First-principles data

At the PET-MAD-S 1.6+D3(BJ) (machine-learned potential) level, Sb<sub>2</sub>S<sub>2</sub>Se (R-3m) shows a bulk modulus of 36 GPa.